When monoclinic CuPtWO₆ (copper platinum tungsten oxide) [Pc] is calculated with r2SCAN (remark: without LO-TO splitting), the highest Γ-point phonon frequency is 873 cm^-1.

When orthorhombic Er-Pd-Al compound ErPdAl [Pnma] is calculated with r2SCAN, the resistivity ρ at 300 K is 28.0 uOhm cm.

We ran r2SCAN on monoclinic K₂Cd₂O₃ (potassium cadmium oxide) [P2₁/c] (T = 300 K) and found that its lattice thermal conductivity along the a axis is 1.1 W/mK, its b-axis lattice thermal conductivity is 0.91 W/mK and its lattice thermal conductivity along the c axis is 0.89 W/mK.

When PdPS [Pbcn] is calculated with HSE06 + SOC, the thermopower of the undoped material at 900 K assuming DOS-proportional scattering is -777 μV/K.

When p-type conduction in hexagonal W₇MoSe₁₆ (tungsten molybdenum selenide) [P6̄m2] is calculated with r2SCAN + SOC (remark: The undoped crystal's own electrons and holes change the coefficient by 10 μV/K or more up to 10¹⁸ per cm³ at 900 K, and the second set's often at heavier doping and lower temperature too. Those values hang on the gap, and on giving electrons and holes the same relaxation time. r2SCAN usually makes a gap too narrow. HSE06 gives these bands a gap of 1.40 eV), the maximum power factor divided by relaxation time at room temperature is 7.4 ×10¹⁰ W/(m K² s), the maximum power factor divided by relaxation time at 600 K is 21 ×10¹⁰ W/(m K² s) and the maximum power factor divided by relaxation time at 900 K is 34 ×10¹⁰ W/(m K² s).

When phenakite-type BeF₄Li₂ (T = 300 K) is calculated with r2SCAN, the ω at 50% κph accumulation is 55 cm^-1 and the ω at 90% κph accumulation is 156 cm^-1.

When trigonal RbLiCrO₄ (rubidium lithium chromium oxide) [P31c] is calculated with r2SCAN (remark: signs depend on the cell's orientation), the Pockels coefficient r33 is -2.63 pm/V, the Pockels coefficient r51 is 0.83 pm/V, the Pockels coefficient r11 is -0.67 pm/V and the Pockels coefficient r13 is 0.58 pm/V.

When p-type conduction in 3R-AgO₂Rh is calculated with HSE06 + SOC, the maximum power factor divided by relaxation time at room temperature is 29 ×10¹⁰ W/(m K² s), the maximum power factor divided by relaxation time at 600 K is 65 ×10¹⁰ W/(m K² s) and the maximum power factor divided by relaxation time at 900 K is 86 ×10¹⁰ W/(m K² s).

When tetragonal La₃Ta₂N₆ (lanthanum tantalum nitride) [I4/mmm] is calculated with r2SCAN, the root-mean-square Fermi velocity is 0.64 ×10⁶ m/s, the ω_log is 25 meV, the α²F(ω)/ω-weighted RMS phonon energy is 37 meV, the λ⟨ω²⟩ is 530 meV², the energy below which phonons contribute 50% of the EPC constant λ is 28 meV and the ħω_max is 110 meV.

When monoclinic O₆SeSr₃ [P2₁/c] is calculated with r2SCAN, the rms vibrational amplitude of strontium along a single axis at T = 0 K is 0.041 angstrom, the rms vibrational amplitude of selenium along a single axis at T = 0 K is 0.032 angstrom and the rms vibrational amplitude of oxygen along a single axis at T = 0 K is 0.061 angstrom.

We ran r2SCAN on CaBiO3 [R3] (at 600 K) and found that its lattice thermal conductivity along the a axis is 2.2 W/mK, its b-axis lattice thermal conductivity is 2.2 W/mK and its lattice thermal conductivity along the c axis is 1.9 W/mK.

When Ag3SbSe2S2 [C2] is calculated with HSE06 + SOC, the intrinsic Seebeck coefficient along the direction of highest electrical conductivity at 600 K is -272 μV/K, the intrinsic Seebeck coefficient along the direction of highest electrical conductivity at 900 K is -270 μV/K, the intrinsic Seebeck coefficient along the second most conductive axis at 600 K is -446 μV/K, the intrinsic Seebeck coefficient along the second most conductive axis at 900 K is -297 μV/K, the intrinsic thermopower along the third most conductive direction at 600 K is -743 μV/K and the intrinsic thermopower along the third most conductive direction at 900 K is -504 μV/K.

When orthorhombic Ba₄BiInO₈ (barium bismuth indium oxide) [Cmmm] is calculated with r2SCAN (remark: has imaginary modes), the electronic part of the relative permittivity (εel) is 4.40, the ε0 − ε∞ is 19.3, the refractive index is 2.10, the birefringence Δn is 0.016, the reflectivity below the band gap is 0.126 and the electronic polarizability is 30.7 Å³ per formula unit.

We ran r2SCAN+U on orthorhombic BaNiO₂ (barium nickel oxide) [Cmcm] and found that its thermal pressure coefficient along the a axis at room temperature is 3.5 MPa/K, its thermal pressure coefficient along the b axis at room temperature is 3.1 MPa/K and its c-axis thermal pressure coefficient at room temperature is 4.2 MPa/K.

When monoclinic CaLa₂Se₄ (calcium lanthanum selenide) [P2/m] (T = 300 K) is calculated with r2SCAN+rVV10, the wavenumber below which modes carry 50% of the heat in a polycrystal with 100 nm grains is 55 cm^-1 and the wavenumber below which modes carry 90% of the heat in a polycrystal with 100 nm grains is 130 cm^-1.

We ran HSE06 + SOC on electrons as charge carriers in monoclinic Ba₂O₅Te [C2/c] and found that its maximum power factor divided by relaxation time at room temperature is 2.9 ×10¹⁰ W/(m K² s), its maximum power factor divided by relaxation time at 600 K is 7.8 ×10¹⁰ W/(m K² s) and its maximum power factor divided by relaxation time at 900 K is 13 ×10¹⁰ W/(m K² s).